Calculated properties

crystal; space group; system; method; remark; result
L21 Cu2TiAl; -; -; DFT (PBEsol); not checked against measurements; "SF, summed over both spins 26.9 Å⁻²; average carrier speed at the Fermi level 5.20 ×10⁵ m/s; N(EF) 0.427 states/(eV atom)"
gaseous IrCp(CO)(NCMe)⁺; -; doublet, cation of: (acetonitrile)(carbonyl)(cyclopentadienyl)iridium; ωB97X-D3(BJ); -; "shortest distance from the central iridium atom to a ligand carbon atom 1.906 Å; largest Ir–C separation between centre and ligand 2.240 Å; Ir–N interatomic distance 2.032 Å; carbon–iridium–cyclopentadienyl angle 131 degrees; ∠C–Ir–N 94 degrees; ∠(Cp_cent–Ir–N) 135 degrees"
one Ag-for-Si substitution 1.5 Å deep in CoSi2(111) with Si termination; -; Ag relaxes off the site; rev-vdW-DF2; "this method missed its lab check on pure metals; the thin clean slab is slightly more stable with its upper planes slid"; "substitution energy of Ag for Si relative to bulk Ag and bulk Si 1.56 eV; segregation energy ΔE_seg referenced to a like site 6.1 Å beneath the surface (negative values favour this site) -0.59 eV"
(10-14) NiCl2 surface; -; ligand transfer Cl* + Zn(C2H5)2 → C2H5* + ZnCl(C2H5), which hands C2H5 to a top Ni atom (originally bonded to 5 Cl), 1.44 nm² cell; rev-vdW-DF2//r²SCAN+rVV10; "r2SCAN+rVV10 missed its lab check on barriers; a lower path may exist; a spin crossing wasn't calculated; its electronic state is in doubt; the saddle may be that of another motion"; "forward activation barrier starting from the adsorbed reactant 0.24 eV; transition-state energy vs. reactants at infinite separation -0.51 eV; Ea,reverse relative to an intermediate 0.57 eV; effective activation energy Ea,eff (largest uphill climb from any state to a later one, desorption included) 0.80 eV"
SiBr(a) → Br(a) + Si(a) dissociation step on the Mo(321) facet; -; -; optB88-vdW//rev-vdW-DF2; "the same calculation in rev-vdW-DF2 missed its lab check; the saddle is mainly another motion than the bond's breaking"; intrinsic activation energy of the surface step, from the adsorbed reactant 0.20 eV
dissociation of adsorbed CH3C(O)CHC(CH2)O into adsorbed CH2C(O)CHC(CH2)O and H on Ni(111); -; -; rev-vdW-DF2; -; "TS C···H distance (bond cleavage) 1.47 Å; magnitude of the TS imaginary frequency with the slab atoms held fixed 828 cm-1; Bader charge on the adsorbate in the transition state (net) -1.01 e; ZPE(TS) − ZPE(reactant state) -0.15 eV"
Fe atom inserted into amorphous SiO2; -; charge +1, mean over cells; DD-PBE0 on r²SCAN geometries; "the same calculation in r2SCAN missed its lab check; a learned potential made the glass; an electronic state is unsure"; energy barrier to migrate 10 Å from the most stable site 0.64 eV
dissociation of adsorbed CH2CH(CH)O into adsorbed CHCH(CH)O and H on Ir(211); -; -; harmonic transition-state theory on RPBE//rev-vdW-DF2; -; "200 °C forward rate constant, log10(k/s⁻¹) 9.7; 300 °C forward rate constant, log10(k/s⁻¹) 10.4; 400 °C forward rate constant, log10(k/s⁻¹) 10.8; log10 kb (s⁻¹ per site, unit coverages) at 300 °C 5.3"
gas-phase ion-pair formation e⁻ + MoCl(OEt) → MoCl⁻ + OEt⁺ (rearranged) + e⁻; -; -; ωB97M-V//ωB97X-D3(BJ); "not checked against measurements; a ground state's spin is unsure"; thermodynamic threshold (T = 0 K) 8.66 eV
SiFI(ads) → SiF(ads) + I(ads) on hexagonal MoSi2(10-11) (Si termination); -; -; RPBE//rev-vdW-DF2; "not checked against measurements; the surface itself rearranges"; energy change of the surface reaction, each species adsorbed on its own -0.50 eV
Si–H bond cleavage in the silicon cluster model SiH(SiH3)2-H by OH⁻ in aqueous solution; -; 1 further explicit water, etchant at 1 mol/L, associative path; DLPNO-CCSD(T)/CBS//B3LYP-D4 plus ωB97M-V/SMD solvation; "this method missed its lab check; with so few waters the separated reactants lie too high, so the etchant seems too reactive"; "activation free energy at 25 °C (largest rise from the reactants or any earlier minimum) 50.6 kJ mol⁻¹; decadic logarithm of the Eyring–Polanyi rate per bond in s⁻¹ at 25 °C with etchant at 1 mol dm⁻³ 3.9"
monoclinic HfO2(001) between Ti3AlC(001) electrodes; -; "interstitial O (4.1 Å into the electrode from the electrode's outer plane; nearest its centre are O at 0.0 Å, Al at 1.8 Å and Ti at 2.0 Å) in a stack"; PBEsol on r²SCAN geometries; "atoms' shifts narrowly missed their lab check; one small model of the interface; the stack's own moments are left out"; "defect-induced Al 2p core-level binding-energy shift without final-state effects, for an individual atom 1.8 Å from the defect centre 0.41 eV; average initial-state Ti 2p BE shift due to the defect for 2 atoms 2.0 Å from its center 0.17 eV; average initial-state Ti 2p BE shift due to the defect for 2 atoms 2.1 Å from its center 0.23 eV; defect-induced Al 2p core-level binding-energy shift without final-state effects, for an individual atom 2.7 Å from the defect centre 0.06 eV; defect-induced C 1s core-level binding-energy shift without final-state effects, for an individual atom 2.9 Å from the defect centre 0.04 eV; average initial-state C 1s BE shift due to the defect for 3 atoms 3.0 Å from its center 0.05 eV"
InGaZnO4; P2/m; nitrogen-for-oxygen substitution, Ga and Zn ordered in rows, charge -1, Cs symmetry, local vibrational mode: the highest of 2; r2SCAN meta-GGA; its lab check passed, but had no case like this; "ν_harm 762 cm-1; harmonic vibrational frequency with the defect's ¹⁴N replaced by ¹⁵N 742 cm-1"
gaseous TiF2Cl⁺; -; singlet, cation of: chlorodifluorotitanium; ωB97X-D3(BJ); -; "distance from central Ti to ligand F 1.694 Å; Ti–Cl interatomic distance 2.092 Å; ∠Cl–Ti–F 113 degrees; fluorine–titanium–fluorine angle 114 degrees"
isolated Mn⁰–Sb⁰ atom pair; -; lowest electronic state found, spin-unrestricted; scalar-relativistic LDA; unlike r2SCAN's; "number of spin-up minus spin-down electrons with the atoms 1.6 Å apart 2; number of spin-up minus spin-down electrons with the atoms 1.8 Å apart 2"
cubic diamond (C); -; molybdenum at a substitutional site, neutral, 2 unpaired electrons; r²SCAN + T-matrix and Boltzmann transport; "this method missed its lab check; leaves out scattering by the defect's spin or reorientation"; "phononic thermal conductivity at 300 K with 1 × 10¹⁷ defects per cubic centimeter 2310 W m⁻¹ K⁻¹; phononic thermal conductivity at 300 K with 1 × 10¹⁸ defects per cubic centimeter 2150 W m⁻¹ K⁻¹; lattice heat conductivity for 1 × 10¹⁹ defects per cubic centimeter at 300 K 1450 W m⁻¹ K⁻¹; lattice heat conductivity for 1 × 10²⁰ defects per cubic centimetre at 300 K 467 W m⁻¹ K⁻¹"